{"formula": "trigonal Sn₂HfSc₃C₂", "sg": "P3m1", "xc": "SevenNet-l3i5 (machine-learned potential)", "shear modulus (Hill average) [GPa]": 50.81, "Young's modulus (Hill average) [GPa]": 129.6, "elastic constant C11 [GPa]": 169.8, "elastic constant C12 [GPa]": 70.14, "elastic constant C13 [GPa]": 61.15, "elastic constant C33 [GPa]": 142.9}
{"formula": "monoclinic Sc₄CO", "sg": "P2/m", "xc": "GGA-PBEsol", "shear modulus (Hill average) [GPa]": 31.65, "Young's modulus (Hill average) [GPa]": 85.36, "Poisson's ratio (Hill average)": 0.348, "longitudinal speed of sound in a polycrystal [km/s]": 6.181, "transverse speed of sound in a polycrystal [km/s]": 2.982, "elastic Debye temperature [K]": 394.7}